{"formula": "amorphous In-Ga-O with In:Ga = 1:5", "case": "O atom (neighbours Ga at 1.85 Å (which has 3 O), Ga at 1.92 Å (4 O), Ga at 2.05 Å (5 O); 2.36 Å from the defect) at an O vacancy holding one H (charge +1; as H on metal; the missing O was bonded to 3 Ga; nearest metals Ga at 1.7 Å, Ga at 2.1 Å, Ga at 2.2 Å, Ga at 3.4 Å and Ga at 3.6 Å)", "xc": "HSE06 ΔSCF on r²SCAN geometries", "remark": "not checked against measurements; a learned potential made the glass; the structure isn't a minimum in HSE06; without the cell's charged background, about 0.2 eV higher per unit of positive charge", "ΔEB(O 1s) with respect to the pristine-film O average [eV]": 0.36}
{"formula": "amorphous-phase As2Se3", "case": "reaction As-As + HF → As-F + H-As of one molecule with one As-As bond, mean over 3 typical bonds", "xc": "r²SCAN+rVV10", "remark": "this method missed its lab check on reaction energies; a learned potential made the glass", "ΔEr with respect to the isolated gas molecule and the empty glass host (exothermic if < 0) [eV]": 0.58}
{"formula": "gas-phase ligand exchange Ti(N(CH3)2)2Cl2 + SiH2Cl2 → Ti(N(CH3)2)Cl3 + SiH2ClN(CH3)2", "xc": "transition-state theory with Eckart tunneling on ωB97M-V//ωB97X-D3(BJ)", "remark": "not checked against measurements; a lower saddle may exist", "decadic logarithm of the fraction of reactive collisions in the infinite-pressure limit at 100 °C": -10.2, "decadic logarithm of the fraction of reactive collisions in the infinite-pressure limit at 200 °C": -9.7, "decadic logarithm of the fraction of reactive collisions in the infinite-pressure limit at 300 °C": -9.3, "decadic logarithm of the fraction of reactive collisions in the infinite-pressure limit at 400 °C": -9.0}
{"formula": "TaAs", "sg": "No. 109", "case": "free-standing 1.17 nm thick (001) film, 8 atomic layers, unlike faces with the top one Ta-terminated, with 8.4 H atoms/nm² adsorbed in an ordered layer on the top face", "xc": "r²SCAN", "remark": "this method missed its lab check on elements' work functions", "(Φ_top + Φ_bottom)/2 [eV]": 5.23}
{"formula": "MgO", "case": "interstitial H atom, net spin 0 μB at charge +1 and 1 μB at charge 0", "xc": "r²SCAN", "remark": "one charge is never the lowest (negative U); from an extrapolated curve; such values missed their lab check", "E_rel (q = 0, from the q = +1 geometry) [eV]": 2.56}
{"formula": "a C dangling bond (backed by three Si, a C adatom on the hollow site) with added H near the interface of SiO2 on the polar faces of 4H-SiC (model 3)", "case": "0.4 Å into the amorphous SiO2 from interface 1, the Si face, (0001), of 4H-SiC against SiO2", "xc": "HSE06", "remark": "one site in one model; a lower structure may be missing; this method missed its lab check", "detachment energy of hydrogen as a free atom, with the charge state staying at 0 [eV]": 4.72, "detachment energy of hydrogen as a free atom, with the charge state staying at -1 [eV]": 3.36, "energy released on capture of an isolated hydrogen atom from vacuum (EF − EV = 0 in 4H-SiC) [eV]": 4.56, "energy gain on capture of a neutral H atom from vacuum (Fermi level at the centre of the 4H-SiC gap, positive if exothermic) [eV]": 4.72, "H binding energy relative to the gas-phase atom (positive when bound, electron chemical potential at the 4H-SiC CBM) [eV]": 3.72}
{"formula": "a 2-atom Ru cluster on monolayer MoTe2", "case": "lowest form found, unreacted with the surface", "xc": "HSE06+D3(BJ)//r²SCAN+rVV10", "remark": "the same calculation in r2SCAN+rVV10 missed its lab check; an atom lies within the surface; includes the cost of raising sunken adatoms to the surface; rests on an intact structure that is metastable against reacting with the surface; the program warned about an electronic state; the flat form isn't level", "−E_form per atom of the adsorbed cluster, relative to isolated adatoms (positive = stable) [eV]": -1.24, "adatom detachment energy (one atom, final state an isolated adatom) [eV]": -2.48}
{"formula": "gaseous SiMe2(OSiMe3)", "case": "name: dimethyl(trimethylsiloxo)silicon", "xc": "binary-encounter-Bethe (BEB) theory on G0W0 levels//ωB97X-D3(BJ)", "remark": "not checked against measurements", "electron-impact ionisation rate coefficient for Maxwellian electrons at kT = 2 eV [m³/s]": 7.4e-16, "electron-impact ionisation rate coefficient for Maxwellian electrons at kT = 3 eV [m³/s]": 5.3e-15, "electron-impact ionisation rate coefficient for Maxwellian electrons at kT = 5 eV [m³/s]": 3.3e-14, "electron-impact ionisation rate coefficient for Maxwellian electrons at kT = 10 eV [m³/s]": 1.7e-13}
{"formula": "gas-phase reactant complex (RC) in which (CH3)2NNH2 meets Cu(acac)2 ahead of protolytic exchange to Cu(CH3N(CH3)NH)(acac) + Hacac", "case": "doublet; Hacac: acetylacetone (enol), acac: acetylacetonate", "xc": "PBE0-D3(BJ)//ωB97X-D3(BJ)", "remark": "not checked against measurements", "ΔH_298 with respect to the isolated reactants [kJ mol⁻¹]": -52.3}
{"formula": "decomposition of SiH2I2* to SiH2I* + I* over silicon-terminated tetragonal WSi2(112) with preadsorbed bromine (6.4 atoms/nm²)", "case": "1.24 nm² cell", "xc": "harmonic transition-state theory on RPBE//rev-vdW-DF2", "remark": "the layer has a lower arrangement that the search missed; the surface itself rearranges; the layer rearranges into a higher form than its reference, and a lower one may exist", "log10(sr) at 300 °C, with sr the reactive sticking coefficient without blocking by the layer": -33.3}
{"formula": "Si40O70 model of amorphous SiOₓ with x = 1.75", "case": "one NH3 molecule, at one cell's bottleneck, in a ring of 8 Si and 7 O atoms, centred 2.39 Å from the nearest atom of the undisturbed glass, closest contact H to O 1.98 Å", "xc": "transition-state theory on r²SCAN+rVV10", "remark": "not checked against measurements; the glass is a bond-switching model; uncertain by an order of magnitude or more; a real film may be far more permeable", "log₁₀[P/(mol m⁻¹ s⁻¹ Pa⁻¹)] (that cell, dilute gas, 200 °C)": -18.5, "log₁₀[P/(mol m⁻¹ s⁻¹ Pa⁻¹)] (that cell, dilute gas, 400 °C)": -17.4, "log₁₀[P/(mol m⁻¹ s⁻¹ Pa⁻¹)] (that cell, dilute gas, 900 °C)": -16.2}
{"formula": "reaction Ti(CH3)2Cp2* + H* → Ti(CH3)2(Cp)* + CpH* on Si/Ti-terminated Ti5Si3(0001)", "xc": "r²SCAN+rVV10//rev-vdW-DF2", "remark": "this method puts whole depositions too far uphill; run without spin, with rev-vdW-DF2's change with spin added; the program warned about an electronic state", "ΔE_rxn (species adsorbed separately) [eV]": -1.02}
{"formula": "C diffusion along the coincidence interface of Ir(111) with N-terminated wurtzite AlN(000-1)", "case": "matched at 4:3 surface cells, rotated by 30°, AlN strained by 1% and 1%", "xc": "PBEsol", "remark": "the same calculation in r2SCAN missed its lab check; an idealized interface", "energy change on segregation from the lowest-energy site in bulk Ir (negative if energetically favourable) [eV]": -1.57}
{"formula": "Ru", "sg": "No. 225", "case": "in compression along [100], other stresses relaxed", "xc": "r²SCAN", "remark": "run without spin, though a magnetic state lies lower at the highest stress; past the first instability in r2SCAN", "strain perpendicular to both the compression axis and [010] at 16% axial shortening [%]": 7.8}
{"formula": "gas-phase reaction Ru(CO)4(NMe3) → Ru(CO)4 + NMe3", "xc": "a collision-limit estimate on PBE0-D3(BJ)", "remark": "not checked against measurements", "log10 of the upper-bound first-order rate constant (s⁻¹) in the high-pressure limit at 200 °C": 8.8}
{"formula": "AlN(0001) with 0.75 F per top-layer Al atom", "case": "surface Al atom (bonded to 3 N and F; 1.8 Å below the adsorbate-free surface's top heavy atom) beside intact adsorbed acetic acid, coverage 1.00 per nm²", "xc": "HSE06 ΔSCF on r²SCAN+rVV10 geometries", "remark": "its lab check passed, but had no case like this; the slab has an unscreened polarization field; the slab's own field lowers the top's lines by roughly 0.55 eV against the substrate's; a bond of the surface opens", "Al 2p3/2 chemical shift referenced to the substrate's own Al 2p3/2 line [eV]": 0.93}